DFT (r2SCAN) predicts that the (310) face of Co3CaO6 [Cmcm] (remark: on (310), next to Co and O) has a r²SCAN co-adsorption energy of adjacent H2 fragments of -1.07 eV.